{"formula": "amorphous HfO2 with 6.7 OH per nm², carrying the product of O-H* + CoCp2 → O-Co(C5H5)* + CpH", "case": "reaction Co(C5H5)* + H2 → CoH(C5H5)* + H* (with that H on an atom that held the fragment), 1.19 nm² cell, gas at 10 Pa", "xc": "transition-state theory on HSE06-D3(BJ)//r²SCAN+rVV10", "remark": "not checked against measurements; one patch of a glass that a learned potential made; the precursor's own reaction is doubtful; the product can fall back, so it assumes a further step that takes 1 s; the reference surface relaxed to a lower form; with estimated vibrations", "log10 of the net rate per site in s⁻¹, ignoring competing reactions (150 °C)": -15.9, "log10 of the net rate per site in s⁻¹, ignoring competing reactions (250 °C)": -15.1, "log10 of the net rate per site in s⁻¹, ignoring competing reactions (350 °C)": -14.5, "log10 of the net rate per site in s⁻¹, ignoring competing reactions (450 °C)": -14.2}